PtAl2 (platinum dialuminide) (Fm-3m, cubic), oxygen at an interstitial site, most stable site, O next to 3 Al, host Pt displaced off the lattice sites by DFT (r2SCAN) => O Bader charge -1.76 e, V_Bader(O) 16.4 Å³
clean Al(111), O atom (bonded to Ru, and to Al of the surface; one of 3 alike) of intact adsorbed RuO4, adsorbate coverage of 0.91 per nm² by r²SCAN on r²SCAN+rVV10 geometries (remark: at best metastable, as a reacted form is lower) => ground-state QTAIM charge of O -1.20 e, Bader charge on O in the core-hole state, including the charge of the hole -0.80 e, ΔN_Bader of the adsorbate (core-hole state minus ground state, overestimates charge transfer) 0.72, range of initial-state O 1s core-level shifts among like atoms (max − min) 0.12 eV
clean p(2×2)-reconstructed Si0.5Ge0.5(100) surface with asymmetric dimers, O atom (bonded to 2 Si of the surface) of reacted N2O (split into N2 (with no bond to the surface) and O (on Si)), adsorbate coverage of 0.82 per nm² by r²SCAN on r²SCAN+rVV10 geometries (remark: one random arrangement of the alloy; other products may be lower) => ground-state QTAIM charge of O -1.64 e, Bader charge on O in the core-hole state, including the charge of the hole -0.99 e, ΔN_Bader of the adsorbate (core-hole state minus ground state, overestimates charge transfer) 0.34
monoclinic hafnium oxide (P21/c, monoclinic), pair made of a nitrogen atom occupying an oxygen lattice site and a barium atom occupying a hafnium lattice site, charge +3, on the O site with 3 Hf at 2.04 to 2.14 Å, atom: O with 1 N at 1.26 Å, 2 Hf at 2.21 to 2.66 Å and 1 Ba at 2.50 Å, 1.3 Å from the defect by DFT (r2SCAN) => O Bader charge q (ground state) -0.73 e, O Bader charge variation ΔQ with respect to the perfect lattice 0.56 e
monoclinic zirconia, pair made of hydrogen at an interstitial site and a hafnium atom occupying a zirconium lattice site, net charge +1 e by DFT (r2SCAN) => Bader charge of one O atom 1.2 Å from the defect center -1.33 e, Bader charge of one O atom 1.6 Å from the defect center -1.32 e, Bader charge of one O atom 2.2 Å from the defect center -1.30 e, Bader charge of one O atom 2.5 Å from the defect center -1.35 e, Bader charge of one O atom 2.8 Å from the defect center -1.35 e, Bader charge of one Zr atom 2.9 Å from the defect center 2.66 e
alpha-alumina, pair made of an yttrium atom occupying an aluminum lattice site and a lanthanum atom occupying an aluminum lattice site, charge 0, atom: O with 4 Al at 1.89 to 2.14 Å and 1 La at 2.84 Å, 2.8 Å from the defect by DFT (r2SCAN) => O Bader charge q (ground state) -1.67 e, O Bader charge variation ΔQ with respect to the perfect lattice 0.00 e
rutile titanium dioxide, pair made of a magnesium atom occupying a titanium lattice site and a fluorine atom occupying an oxygen lattice site, net charge -1 e by DFT (r2SCAN) => 2-atom average of the O net atomic charge (Bader) at 3.6 Å from the defect center -1.17 e, Bader charge of one Ti atom 3.7 Å from the defect center 2.33 e, Bader charge of one O atom 4.2 Å from the defect center -1.15 e, Bader charge of one O atom 4.7 Å from the defect center -1.16 e
clean Cu2O(111) slab, O atom (bonded to H and C) of intact adsorbed HCOOH, adsorbate coverage of 0.81 per nm² by r²SCAN on r²SCAN+rVV10 geometries (remark: another termination may be more stable; the surface is metastable, as it has a lower form; partly dissociated, with a bond stretched by over 18%; includes a rearrangement of the slab; less sure, as electrons probably drifted into a level that the hole pulls down) => Bader charge on O in the core-hole state, including the charge of the hole -0.70 e, ΔN_Bader of the adsorbate (core-hole state minus ground state, overestimates charge transfer) 0.29
α-SnO (P4/nmm), In on Sn's site next to In on Sn's site, charge 0, atom: O with 3 Sn at 2.18 to 2.20 Å and 1 In at 2.30 Å, 2.3 Å from the defect by DFT (r2SCAN) => O Bader charge q (ground state) -1.30 e, O Bader charge variation ΔQ with respect to the perfect lattice 0.02 e
TiN(111)/o-Hf0.5Zr0.5O2/TiN(111) capacitor with 5.6 excess O atoms/nm², O atom (bonded to 1 Si at 1.65 Å, 1 Zr at 2.11 Å and 1 Hf at 2.12 Å; bonded to the added Si; 3.8 Å into the orthorhombic Hf0.5Zr0.5O2 from the electrode's outer plane that the polarization points away from) at Si on Zr's site (3.2 Å into the orthorhombic Hf0.5Zr0.5O2 from the electrode's outer plane that the polarization points away from) in a stack by DFT (r2SCAN) (remark: one small model of the interface; the oxide has a head-to-head domain wall) => ground-state QTAIM charge of O -1.53 e, on-site electron population difference, core-hole state minus ground state, in bands within ~1 eV of EF 0.00
clean MgO(100) slab, surface O atom (bonded to 5 Mg, and to Si of the adsorbate; 0.2 Å above the adsorbate-free surface's top heavy atom) beside intact adsorbed Si(OEt)4, adsorbate coverage of 0.71 per nm² by r²SCAN on r²SCAN+rVV10 geometries => ground-state QTAIM charge of O -1.68 e, Bader charge on O in the core-hole state, including the charge of the hole -0.96 e
ZrSiO4 (I41/amd), vacancy of Zr next to interstitial H, charge -1, atom: O with 1 H at 0.98 Å, 1 Si at 1.64 Å and 1 Zr at 2.31 Å, 1.0 Å from the defect by DFT (r2SCAN) => O Bader charge q (ground state) -1.50 e, O Bader charge variation ΔQ with respect to the perfect lattice -0.02 e
dehydrated a-SiO2 (strained, exposed Si sites, 1.4 free OH nm⁻²), surface O atom (bonded to 2 Si, and to Al of the adsorbate; 3.0 Å below the adsorbate-free surface's top heavy atom) beside the adsorbed product of the step O-H* + AlMe3 → O-AlMe2* + CH4, adsorbate coverage of 0.69 per nm² by r²SCAN on r²SCAN+rVV10 geometries (remark: one small patch, and a learned potential made the glass; the surface is metastable, as it has a lower form; the product may have lower forms) => ground-state QTAIM charge of O -1.66 e, Bader charge on O in the core-hole state, including the charge of the hole -0.96 e
Si(111), with one OH on each top Si atom, O atom (in Cl2MoO2; bonded to Mo, and to 2 Si of the surface) of reacted MoO2Cl2 (split into Cl2MoO (on O) and O (on Si)), coverage 0.87 per nm² by r²SCAN on r²SCAN+rVV10 geometries (remark: an idealized termination; other products may be lower) => ground-state QTAIM charge of O -1.63 e, Bader charge on O in the core-hole state, including the charge of the hole -1.00 e, ΔN_Bader of the adsorbate (core-hole state minus ground state, overestimates charge transfer) 0.24
additional O atom in a-W64B20N16, in one cell, at the highest saddle of the easiest endless path, with nearby atoms W 1.97, W 2.02, W 2.05, W 2.36 Å away by DFT (r2SCAN) (remark: a learned potential made the glass) => q_Bader(O) -1.23 e, partial atomic volume Ω_O (rough estimate) 15.4 Å³, maximum host-atom displacement (B atom) 0.72 Å
hydroxyl-terminated wurtzite ZnO(0001) with bridging OH at a surface density of 5.6 nm⁻², surface O atom (bonded to Zn, and to Ta of the adsorbate; 0.6 Å above the adsorbate-free surface's top heavy atom) beside the adsorbed product of the step O-H* + Ta(NMe2)5 → O-Ta(NMe2)4* + HNMe2, adsorbate coverage of 0.92 per nm² by r²SCAN on r²SCAN+rVV10 geometries (remark: the slab has an unscreened polarization field; the product may have lower forms) => ground-state QTAIM charge of O -1.16 e, Bader charge on O in the core-hole state, including the charge of the hole -0.73 e
clean Y2O3(111) (bixbyite, space group Ia-3), surface O atom (bonded to H and 3 Y; 0.2 Å above the adsorbate-free surface's top heavy atom) beside reacted HCOOH (split into CHO2 (on Y) and H (on O)), adsorbate coverage of 0.52 per nm² by r²SCAN on r²SCAN+rVV10 geometries (remark: other products may be lower) => ground-state QTAIM charge of O -1.42 e, Bader charge on O in the core-hole state, including the charge of the hole -0.90 e
clean In2O3(111) (bixbyite, space group Ia-3), surface O atom (bonded to In, and to W of the adsorbate; 1.0 Å above the adsorbate-free surface's top heavy atom) beside reacted WF6 (split into F5W (on In and O) and F (on In)), adsorbate coverage of 0.56 per nm² by r²SCAN on r²SCAN+rVV10 geometries (remark: other products may be lower; less sure, as electrons probably drifted into a level that the hole pulls down) => Bader charge on O in the core-hole state, including the charge of the hole -0.61 e
hafnon (hafnium silicate), pair made of a phosphorus atom occupying a silicon lattice site and a nitrogen atom occupying an oxygen lattice site, net charge -2 e by DFT (r2SCAN) => 2-atom average of the O net atomic charge (Bader) at 1.9 Å from the defect center -1.44 e, Bader charge of one O atom 2.3 Å from the defect center -1.20 e, Bader charge of one Hf atom 2.7 Å from the defect center 2.69 e, Bader charge of one Si atom 2.9 Å from the defect center 3.12 e, Bader charge of one Hf atom 2.9 Å from the defect center 2.66 e, 2-atom average of the O net atomic charge (Bader) at 3.1 Å from the defect center -1.46 e
HfZrO4 (Pc), Y on Hf's site next to interstitial H, polar orthorhombic phase, Hf and Zr in alternate (001) planes, charge 0, atom: O with 1 H at 0.98 Å, 1 Hf at 2.13 Å, 1 Zr at 2.31 Å and 1 Y at 2.34 Å, 1.0 Å from the defect by DFT (r2SCAN) => O Bader charge q (ground state) -1.36 e, O Bader charge variation ΔQ with respect to the perfect lattice -0.04 e
bare θ-TaN(0001), ending in Ta, O atom (bonded to 3 Ta of the surface) of reacted acetic acid (split into C2H3O (on Ta), O (on Ta) and H (on Ta)), adsorbate coverage of 1.12 per nm² by r²SCAN on r²SCAN+rVV10 geometries (remark: the surface is metastable, as it has a lower form; other products may be lower) => ground-state QTAIM charge of O -1.21 e, Bader charge on O in the core-hole state, including the charge of the hole -0.78 e, ΔN_Bader of the adsorbate (core-hole state minus ground state, overestimates charge transfer) 0.60
bare β-Ga2O3(010), surface O atom (bonded to H and 2 Ga; donating an H bond to O; 0.1 Å below the adsorbate-free surface's top heavy atom; one of 2 alike) beside reacted H2O2 (split into O2 (on Ga) and 2 × H (on O)), coverage 0.73 per nm² by r²SCAN on r²SCAN+rVV10 geometries (remark: the surface is metastable, as it has a lower form; other products may be lower) => ground-state QTAIM charge of O -1.28 e, Bader charge on O in the core-hole state, including the charge of the hole -1.00 e